First-principles data

| crystal | symmetry | theory | hole effective mass (harmonic mean over directions) [m₀] |
|---|---|---|---|
| monoclinic SnS₂ (stannic sulfide) | No. 14 | r²SCAN+D3(BJ) | 0.644 |